{"formula": "Zr2CuN", "sg": "Cmcm", "xc": "DFT (r2SCAN)", "C44 [GPa]": 80.4, "C55 [GPa]": 92.0, "C66 [GPa]": 33.6}
{"formula": "Ba4In6Bi7", "sg": "Im-3m, no. 229", "xc": "r2SCAN+rVV10", "C11 [GPa]": 55.8, "C12 [GPa]": 27.4, "C44 [GPa]": 17.9}